We ran DD-PBE0 on HSE06 geometries on a Sb-for-N substitution in wurtzite GaN (charge +1, spin 1/2, about C1 symmetry, nucleus: Ga with 3 N at 1.92 to 1.94 Å and 1 Sb at 2.41 Å, 2.41 Å from the atom with the most spin) and found that its quadrupole coupling eQVzz/h of ⁶⁹Ga is 18.9 MHz and its net spin on the atom (in its Voronoi cell) is 0.018 electrons.